According to r2SCAN, ThMnAl [Imma] has a magnetic moment of 0.00 μB/atom.

According to r2SCAN, NdCo₄Ga [P6/mmm] has a shear modulus of elasticity of 52 GPa and a Young modulus of 138 GPa.

According to r2SCAN, the (331) Ti₅Al₂Sn surface [Fmmm] has a specific surface energy of 1.85 J m⁻².

According to HSE06, as a correction to r2SCAN+rVV10, the (010) surface of MgHg2Te3 [Cc] has a HSE06 ionization potential of 5.65 eV and a HSE06 electron affinity of 4.59 eV.